Calculated properties

Within r²SCAN, HfWO4 (C2/m) is found to have a mean density of states in a window of roughly ±0.4 eV centred on E$_{F}$ of 0.307 states/eV per atom. Within r²SCAN, Cr3NaN (P-4m2) is found to have a mean density of states in a window of roughly ±0.4 eV centred on E$_{F}$ of 0.407 states/eV per atom and a largest atomic spin magnetic moment of 2.969 Bohr magnetons. monoclinic RuIr$_{2}$NiSi$_{8}$ (Cm, monoclinic) was studied in r²SCAN, where its mean density of states in a window of roughly ±0.4 eV centred on E$_{F}$ equals 0.338 states/eV per atom. orthorhombic ordered VTa$_{0.5}$Nb$_{0.5}$O$_{4}$ (Immm, orthorhombic) (spins alternating (110) planes) was studied in GGA-PBE (remark: doubtful), where its mean density of states in a window of roughly ±0.4 eV centred on E$_{F}$ equals 0.668 states/eV per atom.